Calculated properties

Crystal; Symmetry; System; Theory; Remark; Result
cubic Sc2O3; No. 206; interstitial Ti; DD-RSH-CAM; "a lower state may be missing; this method missed its lab check on levels"; "zero phonon line (hole capture at charge +2) 3.97 eV; relaxation energy (hole capture at charge +2) 1.24 eV; emission peak if radiative (hole capture at charge +2) 2.73 eV; emission width at 300 K (hole capture at charge +2) 0.74 eV"
gaseous AlH(OH2); -; name: aquahydridoaluminium; binary-encounter-Bethe (BEB) theory on G0W0 levels//ωB97X-D3(BJ); "not checked against measurements; a structure keeps a stray imaginary mode"; "electron-impact ionization rate coefficient (Maxwellian electrons, kT = 2 eV) 1.5e-15 m³/s; electron-impact ionization rate coefficient (Maxwellian electrons, kT = 3 eV) 6.8e-15 m³/s; electron-impact ionization rate coefficient (Maxwellian electrons, kT = 5 eV) 2.6e-14 m³/s; electron-impact ionization rate coefficient (Maxwellian electrons, kT = 10 eV) 8.5e-14 m³/s"
α-cristobalite SiO2(101) with 4.9 single silanols per nm²; -; "band of the symmetric Si-N stretch of N bonded to two C and Si (mixed with the symmetric N-C stretch of CH3 bonded to N; one mode per cell) at the reacting site after the step O-SiMe3* + SiH(NMe2)3 → O-SiH(NMe2)2* + SiMe3(NMe2) (earlier: SiMe3(NMe2) binds at O-H and loses NMe2 as HNMe2), 1.6 nm² cell"; r2SCAN+rVV10; "such values missed their lab check in r2SCAN+rVV10; the product may have lower forms"; "harmonic wavenumber 620 cm-1; harmonic wavenumber with D in place of H 559 cm-1"
interstitial H in amorphous In-Al-Zn oxide (In:Al:Zn = 3:1:2); -; 154-atom sample no. 3, Fermi level at the conduction band minimum, against ½H2; HISS; "a learned potential made the glass; not checked against measurements"; "formation energy at the most stable site (charge +1) -0.98 eV; formation energy at the most stable site (charge -1, counting only the hydride at -1) 0.35 eV; formation energy at the most stable site (charge -1, as a hydroxyl beside two trapped electrons) -0.08 eV"
In-Ga-Zn oxide (amorphous, 10:1:1 metal atomic ratio); -; "In atom (bonded to 6 O; to 5 O without the defect; 2.86 Å from the defect) at interstitial H (charge -1; as a hydroxyl; nearest metals Ga at 2.5 Å, In at 2.7 Å, In at 2.9 Å, In at 2.9 Å and In at 2.9 Å)"; LAK on r2SCAN geometries; "such values missed their lab check, which had only other elements; a learned potential made the glass; metals trap two of the electrons, and in HSE06 such forms are almost never as stable as charge +1"; quadrupole coupling C_Q of ¹¹⁵In -205 MHz
amorphous AlOF; -; ligand transfer F* + HI → I* + HF, which hands I to a top Al atom (originally bonded to 4 F and 2 O), 1.39 nm² cell; transition-state theory on r2SCAN+rVV10; "this method missed its lab check on barriers; a higher saddle may lie on the way; a lower path may exist; one site of one small amorphous model; the barrier may be largely the molecule's release from another site; the products lie above the transition state; the starting site has a lower form"; "log10 of the rate of crossing the barrier in s⁻¹ (from the gas at 1 Torr, per free site, 150 °C) -2.9; log10 of the rate of crossing the barrier in s⁻¹ (from the gas at 1 Torr, per free site, 250 °C) -2.0; log10 of the rate of crossing the barrier in s⁻¹ (from the gas at 1 Torr, per free site, 350 °C) -1.4; log10 of the rate constant of crossing the barrier in s⁻¹ (from the adsorbed state, 150 °C) -0.3; log10 of the rate constant of crossing the barrier in s⁻¹ (from the adsorbed state, 250 °C) 2.1; log10 of the rate constant of crossing the barrier in s⁻¹ (from the adsorbed state, 350 °C) 3.7"
In-Zn-O in the amorphous phase (In:Zn at. ratio 1:3); -; "O atom (neighbours Zn at 1.95 Å (which has 4 O), Zn at 1.97 Å (4 O), Zn at 2.14 Å (4 O), In at 2.19 Å (5 O); 2.58 Å from the defect) at interstitial H (charge -1; as H on metal; nearest metals Zn at 1.7 Å, Zn at 1.8 Å, Zn at 2.4 Å, Zn at 3.0 Å and Zn at 3.3 Å)"; LAK ΔSCF on r2SCAN geometries; "not checked against measurements; a learned potential made the glass; it may ionize in a larger cell; usually not the lowest form at this charge; without the cell's charged background, about 0.2 eV higher per unit of positive charge"; core-level O 1s binding-energy shift (relative to its element's mean in the defect-free film) -0.69 eV
SiBr4* → SiBr3* + Br* on Si-terminated Mo3Si(110) with 11.8 Si/nm² preadsorbed; -; surface cell area 1.35 nm²; RPBE//rev-vdW-DF2; "the surface itself rearranges; the saddle is mainly another motion than the bond's breaking"; reverse activation barrier from the separately adsorbed products 1.42 eV
4H-SiC; No. 186; complex formed by a C-on-Si antisite defect and vanadium replacing Si, 4H polytype, charge 0, spin 1/2, on the quasi-cubic site of Si and the quasi-cubic site of Si, about C1 symmetry, nucleus: C with 1 C at 1.62 Å, 2 Si at 1.93 to 1.94 Å and 1 V at 1.99 Å, 1.99 Å from the atom with the most spin; HSE06; -; "isotropic ¹³C hyperfine coupling a -22.5 MHz; axial ¹³C hyperfine coupling b (A∥ = a + 2b) -1.50 MHz; net spin on the atom (in its Voronoi cell) -0.030 electrons; net s spin on the atom (in its PAW sphere) -0.004 electrons; net p spin on the atom (in its PAW sphere) -0.029 electrons"
HBr adsorbed on the clean RuO2(110) surface; -; coverage 0.85 per nm², reacted: split into Br (on Ru) and H (on O), 1 Br-H bond opened; RPBE; "the same calculation in r2SCAN+rVV10 missed its lab check; the slab's magnetism is unchecked"; reactive adsorption energy from the gas (negative if exothermic) -1.56 eV
diffusion of the pair of substitutional Al and a vacancy on Co sites along the Σ11 (113)[1-10] symmetric tilt grain boundary in fluorite CoSi2; -; -; r²SCAN; "not checked against measurements; the defect's lowest form includes an antisite, and might come apart"; segregation energy from the same defect in bulk CoSi2 (negative if bound) -2.02 eV
Mo(110) (clean); -; band of the symmetric Mo-Si stretch of SiH bonded to three Mo (2 modes per cell) at the reacting site after the step Si2H6 → SiH3* + SiH3*, cell area 1.1 nm²; r2SCAN+rVV10; "not checked against measurements; the product may have lower forms"; infrared intensity (per cell, field normal to the surface) 5.9 km/mol
reaction RuCl2(CO)3* → RuCl2(CO)2* + CO* on Ru/Si-terminated CsCl-type RuSi(110) precovered with 6.2 CH3 per nm²; -; surface cell area 0.97 nm²; rev-vdW-DF2; "this method missed its lab check on clean surfaces' barriers; the surface itself rearranges; the layer rearranges into a higher form than its reference, and a lower one may exist"; "energy of the transition state relative to the gas-phase reactant -0.86 eV; energy of the transition state less that on the clean surface, both relative to the gas 1.78 eV"
amorphous InGaZnO4 of low density (4.75 g/cm³); -; "O atom (neighbours Ga at 1.82 Å (which has 4 O), Zn at 1.88 Å (3 O), In at 2.54 Å (4 O); 3.37 Å from the defect) at an O vacancy (charge 0; the missing O was bonded to 2 In and 1 Ga; nearest metals In at 1.5 Å, Ga at 1.9 Å, Zn at 3.0 Å, In at 3.1 Å and Ga at 3.4 Å), 1 eV broadening, energy scale calibrated to ZnO's measured peak"; LAK with a full core hole on r2SCAN geometries; "such values missed their lab check; a learned potential made the glass; includes a lasting rearrangement of the glass"; "onset of the O K-edge absorption (where the cross-section reaches 0.25 Mb) 530.94 eV; centroid of the O K-edge absorption (over 528 to 548 eV) 538.32 eV; peak energy of the O K-edge absorption (1st of 3 peaks) 533.7 eV; peak energy of the O K-edge absorption (2nd of 3 peaks) 541.8 eV; peak energy of the O K-edge absorption (3rd of 3 peaks) 545.6 eV"
amorphous In-Ga-Zn oxide (In:Ga:Zn = 5:1:6); -; "O atom (bonded to 1 In, 1 Ga and 1 Zn; 2.75 Å from the defect) at interstitial H (charge -1; as a hydroxyl; nearest metals Zn at 2.5 Å, Zn at 2.6 Å, Ga at 2.7 Å, In at 2.7 Å and In at 2.8 Å)"; HSE06 on r2SCAN geometries; "such values missed their lab check; a learned potential made the glass; it may ionize in a larger cell; metals trap two of the electrons, and in HSE06 such forms are almost never as stable as charge +1; includes a lasting rearrangement of the glass"; quadrupole coupling C_Q of ¹⁷O 3.62 MHz
reactant adduct in the vapor-phase protolysis step Al(C2H5)F2 + HF → AlF3 + C2H6; -; calculated as a singlet; ωB97X-D3(BJ); -; "H-C distance (bond that the reaction forms) 3.58 Å; H-C Mayer bond order (bond that the reaction forms) 0.00"